With rev-vdW-DF2 on r2SCAN+rVV10 geometries, we obtain for the reaction Mg-O + H2O → Mg-OH + H-O of one molecule with one Mg-O bond in a-MgAl2O4 (for cleavage of one typical Mg–O bond of length 2.05 Å, Mg center bound to 5 O, departing O bound to 3 Al and 1 Mg, angles at O of 96°, 111° and 114° to the bond) (remark: the same calculation in r2SCAN+rVV10 missed its lab check on reaction energies; a learned potential made the glass; other bonds change too; the search is unsure in glasses with a metal; the attacked bond doesn't fully break) an energy of reaction from the separated gas molecule and glass, negative when energetically favored of 1.15 eV. With HSE06 ΔSCF on r2SCAN+rVV10 geometries, we obtain for an S atom (in SH; bonded to H, and to Zr of the surface) of reacted H2S (split into SH (on Zr) and H (on O)) on bare monoclinic-phase ZrO2 (-111) substrate (surface coverage 0.75 nm⁻²) (remark: its lab check passed, but had no case like this; other products may be lower) a binding energy Eb of the sulfur 2p3/2 level with respect to the vacuum level of the surface without adsorbates (calibrated to one measured line) of 166.64 eV. With ωB97X-D3(BJ), we obtain for gaseous MoO2(Me-amd)2⁺ (doublet, cation of: bis(N,N'-dimethylacetamidinato)dioxomolybdenum) a zero-point vibrational energy (ZPVE) of 7.391 eV. With r2SCAN, we obtain for an O atom (bonded to 1 In and 3 Zn; 3.00 Å from the defect) at an O vacancy holding two H (charge 0; as two H on metals; the missing O was bonded to 1 Ga and 2 Zn; nearest metals Zn at 1.8 Å, Zn at 1.9 Å, Ga at 2.4 Å, Zn at 3.3 Å and Ga at 3.3 Å) in In-Ga-Zn oxide (amorphous, 1:1:4 metal atomic ratio) (remark: not checked against measurements; a learned potential made the glass; with the core hole its sign may differ) an initial-state contribution to the O 1s binding energy shift from the average over O atoms in the defect-free film of 0.49 eV and an initial-state O 1s core-level binding energy shift relative to the same atom in the defect-free structure of 0.09 eV.